Calculated properties

HSE06 gives H interstitial close to the Ge(001)/SiO₂ interface (1.0 Å into the amorphous SiO2 from interface 2, bonded to 1 O at charge +1, bonded to 1 O at charge -1, Fermi level at the VBM of Ge, against H2 molecules) (remark: one site in one model; the H stays a proton, with its electrons on the stack's own atoms; not checked against measurements) a ΔHf (q = 0) of 0.66 eV.
PBEsol gives Mn substituting for Ni at the Σ7 (321)[-111] symmetric tilt grain boundary in CsCl-type NiAl (one solute atom per 0.92 nm²) (remark: not checked against measurements) an energy change on moving the solute from a substitutional site in bulk NiAl to the most stable segregation site of -0.26 eV.
LDA predicts that polar orthorhombic (Pca21) Hf0.5Zr0.5O2 with Si on 3.12% of the cation sites and Ce on 3.12% of the cation sites (stress-free, one quasi-random Hf15Zr15SiCeO64 cell, uniform polarization reversal with oxygen crossing the cation planes, through Pbcm) (remark: not checked against measurements) has a ferroelectric switching barrier of 153.4 meV per formula unit, an energy difference between the reversed and initial states at fixed dopant positions of 5.2 meV per formula unit and a half of the polarisation reversal 2P_s along the c-axis of 71.8 μC cm⁻².
optB88-vdW on rev-vdW-DF2 geometries gives an ordered monolayer of the phosphonic acid C12H24F3O3P (R-PO(OH)2 → RPO3H* + H*, R = 12,12,12-trifluorododecyl, H* on a surface anion) on clean wz-ZnO(101̄0) surface (packing density 2.39 molecules/nm², 2 per supercell) (remark: not checked against measurements; protons moved, so the layer isn't quite the equation's product) a ΔE_rxn per molecule (vs uncoated surface + gas, negative if favourable) of -4.60 eV.
PBEsol ΔSCF on r2SCAN+rVV10 geometries predicts that a C atom (in C8H20N2OTa; bonded to 2 H, N and C; C-N 1.46 Å, C-C 1.52 Å) of the adsorbed product of the step O-Ta(NtBu)(NEt2)2* + H2O → O-Ta(NtBu)(NEt2)(OH)* + HNEt2 (earlier: Ta(NtBu)(NEt2)3 binds at O-H and loses NEt2 as HNEt2) on a-Ta₂O₅ (4.7 OH/nm²) (θ = 0.79 nm⁻²) (remark: its lab check passed, but had no case like this; one small patch, and a learned potential made the glass; the surface is metastable, as it has a lower form; the product may have lower forms) has a C 1s core-level binding energy (CLBE, from the surface's pre-adsorption vacuum level, aligned to one measured peak) of 290.08 eV.
LAK on r2SCAN geometries gives an O atom (bonded to 1 In and 3 Zn; 3.13 Å from the defect) at an O vacancy (charge 0; the missing O was bonded to 1 In and 2 Zn; nearest metals Zn at 1.6 Å, Zn at 1.6 Å, In at 1.9 Å, Zn at 3.3 Å and Zn at 3.4 Å) in amorphous indium-zinc oxide (1:2 In:Zn) (remark: such values missed their lab check; a learned potential made the glass; the sign means little, as η is near 1) a ¹⁷O quadrupolar coupling constant C_Q of -2.86 MHz.
DD-PBE0 on HSE06 geometries predicts that a W_Hf center in HfZrO₄ in Pc (polar orthorhombic phase, Hf and Zr in alternate (001) planes, charge -2, spin 1, about C1 symmetry, nucleus: Zr with 7 O at 2.04 to 2.27 Å, 3.42 Å from the atom with the most spin) (remark: this charge is never the stable one) has a local spin population from Voronoi analysis of 0.009 electrons.
r2SCAN predicts that an O vacancy filled by one H in amorphous In-Si-Zn oxide, In:Si:Zn atomic ratio 3:1:2 (Si–H–In bridge in charge state -1, Si–H 1.50 Å, H–In 2.31 Å, min. H···O separation 2.47 Å) (remark: a learned potential made the glass; this method's wavenumbers just missed their lab check) has a highest hydrogen mode frequency, harmonic of 2102 cm-1 and a net atomic charge of H from Bader analysis of -0.74 e.